crystal	space group	case	theory	energy relative to the unstrained cell [meV/atom]	mean in-plane stress, positive in tension [GPa]
ordered InP0.5Sb0.5	R3m	ε_biax = +1.6% in the (11-20) plane	PET-OMAD-S (machine-learned potential)	4.425	1.439